First-principles data

With ωB97X-D3(BJ), we obtain for the reactant complex of the gas-phase ligand exchange Rh(EtCp)(chd) + AlH3 → RhH(chd) + AlH2(EtCp) (singlet; chd: 1,3-cyclohexadiene) an Al-C bond distance (bond that forms during the reaction) of 2.84 Å and a bond order (Mayer) of the Al–C bond formed on going from reactants to products of 0.18.
With ωB97X-D3(BJ), we obtain for the transition state of the gas-phase ligand metathesis of Al(CH$_3$)$_2$Cl with TiCl$_4$ yielding Al(CH$_3$)Cl$_2$ and Ti(CH$_3$)Cl$_3$ (singlet path) a d(Al–C) of the breaking bond of 2.71 Å, a Mayer bond order for the Al-C bond being cleaved of 0.18, a d(Ti–Cl) of the breaking bond of 3.22 Å, a Mayer bond order for the Ti-Cl bond being cleaved of 0.12, an incipient Al–Cl bond distance of 2.11 Å and a Mayer bond order of the incipient Al···Cl bond of 1.10.
With ωB97X-D3(BJ), we obtain for the prereaction complex for the ligand exchange Al(CH$_3$)$_2$Cl(g) + SiH(CH$_3$)$_3$(g) → AlH(CH$_3$)Cl(g) + Si(CH$_3$)$_4$(g) (singlet) a r(Al–C) of the scissile bond of 1.95 Å, a Mayer bond order of the reaction's scissile Al–C bond of 1.09, a r(Si–H) of the scissile bond of 1.52 Å, a Mayer bond order of the reaction's scissile Si–H bond of 0.70, an Al-H bond distance (bond that forms during the reaction) of 1.89 Å and a bond order (Mayer) of the Al–H bond formed on going from reactants to products of 0.22.
Calculations on the transition state of the gas-phase ligand metathesis of Al(C$_2$H$_5$)$_3$ with SiCl(CH$_3$)$_3$ yielding Al(C$_2$H$_5$)$_2$Cl and Si(CH$_2$CH$_3$)(CH$_3$)$_3$ (singlet path) with ωB97X-D3(BJ) yield a d(Al–C) of the breaking bond of 2.03 Å, a Mayer bond order for the Al-C bond being cleaved of 0.71, a d(Si–Cl) of the breaking bond of 2.43 Å, a Mayer bond order for the Si-Cl bond being cleaved of 0.54, an incipient Al–Cl bond distance of 2.27 Å and a Mayer bond order of the incipient Al···Cl bond of 0.63.
Calculations on the reactant complex of the gas-phase ligand exchange NbH3Cp2 + Al(CH3)3 → NbH3(CH3)Cp + Al(CH3)2Cp (singlet) with ωB97X-D3(BJ) yield an Al-C bond distance (bond that forms during the reaction) of 3.33 Å and a bond order (Mayer) of the Al–C bond formed on going from reactants to products of 0.00.
With ωB97X-D3(BJ), we obtain for the gas-phase protonolysis TS for Al(CH$_3$)$_2$Cl + CH$_3$SH → Al(CH$_3$S)(CH$_3$)Cl + CH$_4$ (singlet path) a d(Al–C) of the breaking bond of 2.09 Å, a Mayer bond order for the Al-C bond being cleaved of 0.72, a d(H–S) of the breaking bond of 1.60 Å, a Mayer bond order for the H-S bond being cleaved of 0.52, an incipient Al–S bond distance of 2.34 Å and a Mayer bond order of the incipient Al···S bond of 0.68.
Calculations on the reactant complex of the gas-phase ligand exchange PtH(MeCp)(CH3)2 + AlH3 → PtH2(MeCp)(CH3) + AlH2(CH3) (singlet) with ωB97X-D3(BJ) yield an Al-C bond distance (bond that forms during the reaction) of 3.07 Å and a bond order (Mayer) of the Al–C bond formed on going from reactants to products of 0.04.
Calculations on the gas-phase insertion Al(CH3)2Cl + SiHCl → Al(SiHClCH3)(CH3)Cl with ωB97X-D3(BJ) yield a r_Al–C (broken bond, product geometry) of 3.63 Å, an Al–C Mayer bond order in the product (broken bond) of 0.00, a distance between the newly bonded Al and Si atoms in the product of 2.43 Å, a Mayer's bond order for the new aluminum-silicon bond in the reaction product of 0.88, a distance between the newly bonded Si and C atoms in the product of 1.87 Å and a Mayer's bond order for the new silicon-carbon bond in the reaction product of 1.13.